Simulation summary

## Mn2ZnN (Cmcm)
r2SCAN meta-GGA results
V/N: 11.7 Å³ per atom

## Sr(NO3)2 (Pa-3), (110) surface
r2SCAN meta-GGA results
E_surf: 0.31 J/m2

## monoclinic Nb2SeTe2 (P21/m, no. 11)
r2SCAN meta-GGA results
lowest principal value of ρ_e-ph at 300 K from the r2SCAN functional: 201.01 uOhm cm
resistivity anisotropy ρ_max/ρ_min (r2SCAN): 2.97
phonon-limited resistivity at 77 K from the Ziman formula (r2SCAN): 66.09 uOhm cm
r2SCAN relative temperature coefficient of the electron-phonon resistivity, d(ln ρ)/dT, at 300 K: 0.348 % per K
Drude momentum relaxation time at T = 300 K calculated with r²SCAN: 4.9 fs
plasma energy ħω_p (r2SCAN): 1.75 eV

## monoclinic FeO5SbSr (C2/c, no. 15)
HSE06, on the structure from r2SCAN+U results
high-frequency dielectric constant ε_∞: 3.70

## ABW-type AlO4RbSi
the Bethe-Salpeter equation (on r2SCAN's bands) results
BSE-calculated electron–hole binding energy of the lowest-lying spin-singlet exciton: 0.968 eV
energy of the lowest singlet exciton relative to the lowest triplet: 122.1 meV
lowest bright exciton oscillator strength for optimally polarised light: 0.473 per nm³
total oscillator strength of the lowest bright exciton: 0.16 per nm³
energy difference ΔE between the first non-dark singlet state and the lowest singlet state: 503 meV
splitting between the lowest singlet and the lowest bright exciton: 503 meV

## tetragonal SiTeTh (I4/mmm, no. 139)
r2SCAN meta-GGA results
net magnetization: 0.00 μB per atom

## hexagonal AgGaLi (P-6m2, no. 187), spin-orbit: if heavy
r2SCAN meta-GGA results
lowest principal value of ρ_e-ph at 300 K from r2SCAN with any correction for spin-orbit interaction: 13.60 uOhm cm
r2SCAN electrical resistivity anisotropy ratio (max/min, including any SOC correction): 1.27
phonon contribution to the resistivity at 77 K from Ziman's formula with the r2SCAN functional and any spin-orbit coupling (SOC) correction: 2.87 uOhm cm
phonon-limited TCR at 300 K (r2SCAN, including any SOC correction): 0.353 % per K
Drude relaxation time at 300 K (r2SCAN, with any spin-orbit correction): 6.9 fs
r2SCAN plasma energy including any spin-orbit correction: 6.94 eV

## sapphire (aluminum oxide)
HSE06 hybrid DFT results
calculated min. direct gap: 8.10 eV
observed: band gap 8.8 eV (α, direct)